formula & space group & case & method & remark & result \\
\hline
2H-MoS2 & P63/mmc & interstitial Pd & r2SCAN+rVV10 & - & Pd–S nearest-neighbour bond length for charge 0 2.20 angstrom \\
clean (110) surface of molybdenum & - & N atom (bonded to 2 C and Ti, and to Mo of the surface; one of 3 alike) of intact adsorbed Ti(NMe2)4, areal coverage of 0.89 per square nanometer & PBEsol ΔSCF on r2SCAN+rVV10 geometries & its lab check passed, but had no case like this & binding energy E_b of the nitrogen 1s level with respect to the Fermi energy after calibration to one experimental line 398.79 eV \\
ZnO (zinc monoxide) & P6₃mc, hexagonal & Hg on Zn's site at the prismatic stacking fault on (11-20), 1/2[11̄01] shift, net charge 0 in units of the elementary charge & r2SCAN & not checked against measurements & segregation energy at the site closest to the fault plane (negative = bound) -0.379 eV \\
HfZrO₄ (hafnium zirconate) & Pc, monoclinic & Rh(Hf), ordered alloy, lowest-energy configuration for each charge state & DD-r2SCAN & not checked against measurements & acceptor level (0/−) above E_v 2.27 eV; ∂(ε(0/-1) − E_VBM)/∂P 12 meV/GPa; d[E_C − ε(0/-1)]/dP 2 meV/GPa \\
anatase TiO2 & - & (001) film at -0.5% biaxial strain, space group I41/amd & HSE06 on r2SCAN+rVV10 geometries & not checked against measurements & calculated band gap 3.74 eV \\
zirconium-alloyed rutile TiO₂ containing 1 Zr in place of Ti per 8 formula units & - & 0% biaxially strained (001) layer, C2/m symmetry, axes in the ideal rutile setting, a ≤ b & r2SCAN+rVV10 & not checked against measurements & a 4.626 angstrom; cell parameter along the b axis 4.626 angstrom; unit-cell edge length c 2.992 angstrom; volume per f.u. 32.01 Å3; maximum lattice angle deviation from 90° 0.7 deg \\
otherwise H-covered 4H-SiC(000-1) with bilayer steps & - & band of the Si-H stretch of SiH3 bonded to Si (the lower in wavenumber of 2 such; one mode per cell) at the reacting site after the step SiH4(g) → SiH3* + H* (at an atom of a step's edge and the lower terrace's nearest (bare Si and bare C); with very narrow terraces), cell covering 2.6 square nanometres & PBEsol & not checked against measurements; the product may have lower forms & IR intensity per cell with the field normal to the surface 42 km/mol \\
tetragonal (P42/nmc) Hf₀.₅Zr₀.₅O₂ co-doped with 12.5 at.% In and 12.5 at.% Nb (cation basis) & - & σ = 0, single SQS configuration, Hf₁₂Zr₁₂In₄Nb₄O₆₄ & HSE06 & not checked against measurements; the tetragonal cell is distorted, and is tetragonal only on average; the cell is held, and may deform if free & tr(ε_∞)/3 4.62 \\
bare platinum(111) & - & reaction [C4H9S]* + Ru(tmm)(CO)3 → [C4H9S]Ru(tmm)(CO)2* + CO (Ru(tmm)(CO)3 = tricarbonyl(trimethylenemethane)ruthenium) at a full inhibitor layer of butanethiol (bound by BuSH → C4H9S* + ½ H2; 5.4 per nm²), cell footprint 1.67 nm² & r2SCAN+rVV10 & not checked against measurements; from a constrained structure, not a true saddle & transition-state level, with the zero of energy at the separated reactants 4.55 eV; energy barrier with respect to the adsorbed state 4.98 eV \\
the aqueous equilibrium [Fe(CN)2(H2O)4]⁺ + CN⁻ ⇌ [Fe(CN)3(H2O)3] + H2O & - & ligand, in any protonation state: cyanide & LC-ωPBE-D3(BJ)/SMD//B3LYP-D4 with no outer waters & the same calculation in ωB97M-V/SMD missed its lab check; the method's mean absolute error on like measurements is 8.8 log units & log10 K_assoc at T = 25 °C 23.4 \\
the reaction SiI3OH* → SiI2OH* + I* on Mo/Si-terminated tetragonal MoSi2(110) & - & - & harmonic transition-state theory on optB88-vdW//rev-vdW-DF2 & the same calculation in rev-vdW-DF2 missed its lab check on barriers; the barrier may be too low, as DFT didn't follow the whole path & log10 of the rate constant of the forward reaction in s⁻¹ at 200 °C 11.1; log10 of the rate constant of the forward reaction in s⁻¹ at 300 °C 11.3; log10 of the rate constant of the forward reaction in s⁻¹ at 400 °C 11.4; log10 of the reverse rate constant in s⁻¹ at 300 °C, per site at unit coverages 4.1; log₁₀ of the surface reaction probability per collision from the gas phase at 300 °C 0.0 \\
gaseous c-C4F7 & - & name: heptafluorocyclobutyl radical & B2GP-PLYP-D3(BJ)//ωB97X-D3(BJ) & - & adiabatic ionization potential 10.17 eV; EA_ad 3.10 eV \\
aqueous acid–base equilibrium C₁₀H₁₇N₂O₈⁺ ⇌ H⁺ + C₁₀H₁₆N₂O₈ & - & ligand, in any protonation state: ethylenediaminetetraacetate & ωB97M-V/SMD//B3LYP-D4 with no outer waters and a literature proton hydration energy & this method missed its lab check; the method's mean absolute error on like measurements is 3.0 log units & pKa (25 °C) 0.1; standard Gibbs free energy of reaction at 25 °C 0.5 kJ/mol \\
gas-phase fragmentation of the TeH(SH)⁻ anion to Te(SH)⁻ and atomic hydrogen & - & - & ωB97M-V//ωB97X-D3(BJ) & not checked against measurements & dissociation energy at 0 K 1.60 eV \\
gas-phase reaction Si(nPr)Cl3 → SiHCl3 + propene & - & - & ωB97M-V//PBE0-D3(BJ) & not checked against measurements & ΔH(298 K) of reaction 138.8 kJ/mol; Gibbs free energy change of the reaction at 298 K and 1 bar 89 kJ/mol; Gibbs free energy change of the reaction at 500 K and 1 bar 53 kJ/mol; Gibbs free energy change of the reaction at 700 K and 1 bar 18 kJ/mol \\
the gas-phase dissociative electron attachment e⁻ + AlMe2(NH3) → AlMe(NH3) + CH3⁻ & - & - & B2GP-PLYP-D3(BJ)//ωB97X-D3(BJ) & not checked against measurements & 0 K thermochemical limit for the reaction 2.32 eV \\
In-Ga-Zn oxide (amorphous, 4:1:1 metal atomic ratio) & - & 11 non-hydroxyl O atoms (those within 4 Å of the defect) at interstitial H (charge +1; as a hydroxyl; nearest metals Ga at 2.4 Å, In at 2.7 Å, In at 2.7 Å, Ga at 2.9 Å and Ga at 3.1 Å) & r2SCAN & not checked against measurements; a learned potential made the glass; without the cell's charged background, about 0.2 eV higher per unit of positive charge & mean O 1s binding energy shift in the initial-state approximation, relative to the same atoms without the defect 0.13 eV \\
an O vacancy with added H near the interface of amorphous Al2O3 on amorphous InGa3Zn2O8 & - & 1.1 Å into the amorphous InGa3Zn2O8 from interface 1 & HSE06 & one site in one model; a lower structure may be missing; the passivant doesn't stay bonded at the defect; includes a wider rearrangement of the stack; an unsure charge correction; not checked against measurements & energy change on passivation, atoms exchanged with H₂ molecules, Fermi level at midgap of amorphous InGa₃Zn₂O₈ (negative if exothermic) -2.19 eV \\
bare Cu(111) & - & reaction BuNH2 → C4H10N* + H* (by C-H scission; BuNH2 = butylamine), 0.88 nm² cell & rev-vdW-DF2//r2SCAN+rVV10 & r2SCAN+rVV10 missed its lab check on barriers & energy barrier with respect to the adsorbed state 1.23 eV; transition-state level, with the zero of energy at the separated reactants 0.23 eV \\
Ga₂NiY & Cmcm, orthorhombic & r2SCAN-relaxed structure, a < c < b & r2SCAN + spin-orbit coupling + Boltzmann transport with a constant mean free path & the same calculation in r2SCAN missed its lab check; so anisotropic that a polycrystal's value can lie far from the mean & apparent charge-carrier density from the modulus of the mean Hall constant at 295 K 2.51 ×10²² cm⁻³; Hall mobility per nanometre of carrier mean free path (T = 295 K) 1.40 cm²/(V s) \\
perovskite phase of KNbO₃ & - & (001)-oriented film under -1% biaxial strain, space group P4mm, pseudocubic setting with a ≤ b & LDA & the same calculation in PBEsol on the r2SCAN+rVV10 structure missed its lab check; functionals give different space groups & high-frequency dielectric constant along a 6.12; b-axis optical permittivity 6.12; ε_∞ (E ∥ c) 5.29 \\
gas-phase reaction Ru(EtCp)Me(CO)2 + NH3 → Ru(EtCp)(NH2)(CO)2 + CH4 & - & - & ωB97M-V//PBE0-D3(BJ) & not checked against measurements; the barrier from the reactants' complex may be much higher & ΔH^‡ at 298 K for one step, referenced to isolated reactants 243.8 kJ/mol; one-step Gibbs activation energy at 298 K and 1 bar with respect to the free reactants 286 kJ/mol; one-step Gibbs activation energy at 500 K and 1 bar with respect to the free reactants 316 kJ/mol; one-step Gibbs activation energy at 700 K and 1 bar with respect to the free reactants 345 kJ/mol \\
gas-phase dissociative ionization e⁻ + Zn(nPr) → Zn⁺ + nPr + 2 e⁻ & - & - & B2GP-PLYP-D3(BJ)//ωB97X-D3(BJ) & not checked against measurements & 0 K thermochemical limit for the reaction 9.76 eV \\
ZrO₂ with the monoclinic P21/c structure and dual cation substitution by Mg (3.12%) and Mo (3.12%) & - & σ = 0, single SQS configuration, Zr₃₀MgMoO₆₄ & r2SCAN+rVV10 & - & mass density ρ 5.784 g/cc; effective polar-mode frequency 344 cm^-1 \\
interstitial molecular O₂ in amorphous In-Ga-Zn-O with In:Ga:Zn of 2:1:1 & - & at a site beside a void where it rests at charge 0 as a triplet O2 molecule, with O bonded to In at 2.61 Å, and O bonded to Zn at 2.30 Å & HISS & a learned potential made the glass; not checked against measurements, and a related check on crystals missed; one site in one model; includes a lasting rearrangement of the glass & transition level (0/2−) below E_c 1.26 eV; acceptor level (0/−) below E_c 1.48 eV; double acceptor level (−/2−) below E_c 1.03 eV \\
H-modified W(110) (3.5 H nm⁻² added to the bare surface) & - & recoil ejection of H from the surface, single recoil event of 3.352 eV, outermost H knocked outward at 0° to the surface normal, 3 H-W bonds to the substrate, 0.85 nm² supercell at 0 K & r2SCAN molecular dynamics & - & vertical rise Δz of H at 2.18 fs 0.54 angstrom; vertical rise Δz of H at 4.72 fs 1.07 angstrom; vertical rise Δz of H at 8.14 fs 1.58 angstrom; vertical rise Δz of H at 12.28 fs 2.01 angstrom; vertical rise Δz of H at 20.51 fs 2.58 angstrom \\
thermal ALD of NiSi2 on Si-terminated NiSi2(111) from Ni(iPr-dad)2, then SiH4, then H2 & - & doses: 10 Pa for 2 s then 100 Pa for 10 s then 100 Pa for 10 s, with 5 s purges, iPr-dad: 1,4-diisopropyl-1,4-diazabutadiene & a mean-field microkinetic model on r2SCAN+rVV10//rev-vdW-DF2 (worse than guessing on published processes) & this model missed its lab check; growth from the precursor alone may be false; the model has no sink for the precursor's carbon, so any that stays limits growth; no growth of NiSi2; that may be false, as this functional puts deposition too far uphill & net GPC (Ni, 100 °C) 0.00 atoms/nm²; net GPC (Si, 100 °C) 0.00 atoms/nm² \\
F on O's site in amorphous In-Ga oxide (In:Ga = 3:1) & - & at an O site originally bonded to In at 2.14 Å, In at 2.19 Å, In at 2.28 Å, Fermi level at the conduction band minimum, against ½F2 and ½O2 & DD-PBE0 & a learned potential made the glass; not checked against measurements; one site in one model & ΔE_f (charge +1) -1.30 eV; ΔE_f (charge -1) 1.48 eV \\
a-HfO₂ (6.7 OH/nm²) & - & dichlorobis(cyclopentadienyl)hafnium adsorbed on a full inhibitor layer of acetylacetone (enol) (bound by Hacac + OH* → C5H7O2* + H2O; 3.3 per nm²), cell footprint 1.19 nm² & optB88-vdW//r2SCAN+rVV10 & not checked against measurements; one patch of a glass that a learned potential made & molecular adsorption energy (negative if bound) -0.94 eV \\
GaAs & F-43m & Mg on Ga's site at the Ga core of the 90° Shockley partial, Burgers vector 1/6⟨112⟩, line along ⟨110⟩, glide plane (111), core structure: glide set, with the double-period reconstruction, one defect per 16.0 Å of line & r2SCAN & this method missed its lab check in Si; includes the potential of a charged line, which depends on the cell & E_b to the dislocation (E_b > 0 attractive), E_F − E_VBM = 0.21 eV 0.77 eV; E_b to the dislocation (E_b > 0 attractive), E_F − E_VBM = 0.82 eV 0.23 eV \\
amorphous In-Ga-Zn oxide (In:Ga:Zn = 1:3:2) & - & O atom (bonded to 2 In and 1 Ga; to 3 In and 1 Ga without the defect; 2.74 Å from the defect) at interstitial H (charge -1; as H on metal; nearest metals Zn at 1.9 Å, In at 1.9 Å, Ga at 2.6 Å, In at 2.8 Å and Zn at 2.8 Å) & r2SCAN & such values missed their lab check; a learned potential made the glass; usually not the lowest form at this charge; includes a lasting rearrangement of the glass & NQCC C_Q for ¹⁷O 4.02 MHz; EFG asymmetry parameter η 0.36 \\
wurtzite GaN & P63mc & Al on Ga's site next to interstitial N, charge 0, spin 1/2, about C1 symmetry, nucleus: Al with 5 N at 1.85 to 2.15 Å, part of the defect, 1.85 Å from the atom with the most spin & HSE06 & the isotropic part lacks core polarization & principal ²⁷Al hyperfine coupling of smallest magnitude -5.15 MHz; principal ²⁷Al hyperfine coupling of second-largest magnitude -11.4 MHz; ²⁷Al principal hyperfine constant A_ii (largest in magnitude) -12.3 MHz \\